Computed values

the reaction Si2H6* → SiH3SiH2* + H* on Mo(110) precovered with 6.2 I per nm², 1.12 nm² cell | optB88-vdW//rev-vdW-DF2 (remark: the same calculation in rev-vdW-DF2 missed its lab check on clean surfaces' barriers; it may split as it lands; the saddle is mainly another motion than the bond's breaking; a reactant or product has no intact minimum) | ETS − EIS, with the adsorbed reactant as initial state: 0.16 eV
amorphous In-Ga oxide (In:Ga = 1:5), O atom (bonded to 1 In and 2 Ga at 1.82 to 2.11 Å) (the higher in coupling of 2 such), defect-free, quenched sample 6 | LAK on r²SCAN geometries (remark: such values missed their lab check; a learned potential made the glass) | oxygen-17 quadrupolar coupling C_Q: 4.75 MHz
non-crystalline In–Ga–Zn oxide with [In]:[Ga]:[Zn] = 3:2:1, O atom (neighbours Ga at 1.81 Å (which has 4 O), Ga at 1.87 Å (4 O), Ga at 1.99 Å (5 O); 3.29 Å from the defect) at an O vacancy holding one H (charge +1; as H on metal; the missing O was bonded to 2 In and 1 Ga; nearest metals In at 1.9 Å, In at 2.1 Å, Ga at 2.7 Å, Ga at 3.1 Å and Ga at 3.4 Å) | LAK ΔSCF on r²SCAN geometries (remark: not checked against measurements; a learned potential made the glass; without the cell's charged background, about 0.2 eV higher per unit of positive charge) | O 1s core-level binding energy shift relative to the O average in the defect-free film: 0.42 eV
a-InZnO (In:Zn = 1:3), O atom (bonded to 2 In and 2 Zn; 3.74 Å from the defect) at interstitial H (charge -1; as H on metal; nearest metals Zn at 1.6 Å, Zn at 1.7 Å, Zn at 2.0 Å, Zn at 2.6 Å and Zn at 3.4 Å) | HSE06 on r²SCAN geometries (remark: such values missed their lab check; a learned potential made the glass; usually not the lowest form at this charge) | oxygen-17 quadrupolar coupling C_Q: 2.10 MHz
non-crystalline In–Ga–Zn oxide with [In]:[Ga]:[Zn] = 2:3:1, Ga atom (bonded to 4 O at 1.82 to 1.89 Å) (the lower in coupling of 2 such), non-defective cell, melt-quench realization 7 | LAK on r²SCAN geometries (remark: such values missed their lab check; a learned potential made the glass) | NQCC C_Q for Ga-71: 15.4 MHz
otherwise hydrogen-covered silicon (110) face, loss peak (mostly the Si-H stretch of SiH bonded to three Si) in the infrared difference spectrum (after less before, reacting groups only, field normal to the surface, 20 cm-1 line width) of the step SiHCl3(g) → SiHCl2* + Cl* (at two bonded surface atoms (bare Ge and bare Ge)), 1.3 nm² surface cell | r²SCAN+rVV10 (remark: the product may have lower forms) | wave number (harmonic): 2155 1/cm
wurtzite GaN (space group P63mc), Li on Ga's site next to Sc on Ga's site, charge 0, spin 1, about Cs symmetry, nucleus: N with 2 Ga at 1.89 Å, 1 Li at 1.94 Å and 1 Sc at 2.02 Å, 3.29 Å from the atom with the most spin | HSE06 hybrid DFT | net p-electron spin within the atom's projector augmented-wave sphere: 0.072 electrons
isolated NO molecule on an unsupported 1H-MoS2 monolayer containing a vacancy of one Mo together with all six of its S neighbours, physisorbed | r²SCAN+rVV10 (remark: the molecule can also react with the sheet) | N–O bond length of the molecule: 1.156 Å | displacement of the most displaced sheet atom: 0.01 Å | net spin magnetisation: 6.93 Bohr magnetons